Calculated properties

DFT (LDA) run on lead metavanadate (space group #12), 2D sheet, thickness of 2 layers finished: orientationally averaged effective hole mass (harmonic average) = 6.574 m_e
DFT-PBEsol run on scandium tantalate (space group #109) finished: orientationally averaged effective hole mass (harmonic average) = 2.173 m_e, Hill-averaged shear modulus G_H = 92.60 GPa, Young's modulus (Voigt–Reuss–Hill average) = 243.1 GPa, c11 = 447.0 GPa, c12 = 25.20 GPa
DFT (LDA) run on Ge2Sb2S5 (space group P-3m1) finished: orientationally averaged effective hole mass (harmonic average) = 0.292 m_e
r²SCAN+rVV10 run on H4MgCdO4 (space group #12) finished: orientationally averaged effective hole mass (harmonic average) = 1.198 m_e, Hill-averaged shear modulus G_H = 34.63 GPa, Young's modulus (Voigt–Reuss–Hill average) = 86.72 GPa, highest Γ-point phonon frequency of the simulation cell = 3802 cm-1, mixing enthalpy with respect to P-3m1 H2CdO2 and P-3m1 H2MgO2 = 13.09 meV atom⁻¹, polycrystalline Poisson's ratio ν (Hill average) = 0.252